{"formula": "Ni-Pt-Cu-Al compound Ni2PtCu4Al3", "sg": "P3m1", "xc": "MACE-MPA-0 (machine-learned potential)", "lowest zone-centre optic mode frequency (negative when imaginary) [1/cm]": 66.82}
{"formula": "MgZnPb", "sg": "P63/mmc", "xc": "DFT-PBEsol", "lowest zone-centre optic mode frequency (negative when imaginary) [1/cm]": 21.48}
{"formula": "C10H10Cl4N2Pt", "sg": "C2/m", "xc": "r2SCAN+D3(BJ)", "lowest zone-centre optic mode frequency (negative when imaginary) [1/cm]": 46.70}
{"formula": "Fe4Co4PtNi", "sg": "Amm2", "xc": "SevenNet-l3i5 (machine-learned potential)", "lowest zone-centre optic mode frequency (negative when imaginary) [1/cm]": 52.71}